Computed values

When GaAg2Au2 in No. 127 (-3% uniaxial strain parallel to [110]) is calculated with PBEsol, the theoretical bandgap energy is 0.00 eV.

When V3Cd2O8 in No. 12 is calculated with HSE06, the theoretical bandgap energy is 2.44 eV.

We ran HSE06 on Be4KAs3 in No. 123 and found that its theoretical bandgap energy is 1.03 eV.

When gray As in No. 166 (+1.5% uniaxial strain parallel to [11-20]) is calculated with HSE06+D3(BJ), the theoretical bandgap energy is 0.00 eV. Experiment gives unstrained As (amorphous) a band gap of 1.18 eV (300 K).

We ran r2SCAN+rVV10 on Cu4GeTe5 in R-3m and found that its theoretical bandgap energy is 0.00 eV.

We ran r2SCAN on Ti2WAl3 in Cmmm and found that its theoretical bandgap energy is 0.00 eV.

When SnSiO4 in P312 (-3% biaxial strain in the (0001) plane) is calculated with r2SCAN, the theoretical bandgap energy is 2.52 eV.

When Zr2Hf3Se7Te3 in No. 156 is calculated with r2SCAN+D3(BJ), the theoretical bandgap energy is 0.00 eV.

We ran r2SCAN on Sc2Ti2O7 in Fd-3m and found that its theoretical bandgap energy is 2.81 eV.

When W3TaSe8 in No. 44 (+1% uniaxial strain parallel to [100]) is calculated with rev-vdW-DF2, the theoretical bandgap energy is 0.00 eV.

When In2NaAgTe4 in No. 121 is calculated with HSE06, the theoretical bandgap energy is 1.05 eV.

When Sc5CuSe6S2 in R3m (+1% biaxial strain in the (0001) plane) is calculated with HSE06, the theoretical bandgap energy is 1.96 eV.

We ran r2SCAN on MoW3O12 in No. 47 (-1.6% biaxial strain parallel to (010)) and found that its theoretical bandgap energy is 0.65 eV.

We ran PBEsol0 on Al2Ga2AgCu3Te8 in No. 5 (-0.8% biaxial strain parallel to (001)) and found that its theoretical bandgap energy is 1.60 eV.

When 36H-SiC in No. 156 ((0001) biaxial strain, ε_∥ = +1%, ε_⊥ = 0) is calculated with HISS, the theoretical bandgap energy is 3.20 eV. In the lab, unstrained SiC (hexagonal, P63mc) shows a band gap of 3.0 eV (293 K).

We ran HSE12s on GeMgSe2 in No. 36 and found that its theoretical bandgap energy is 0.54 eV.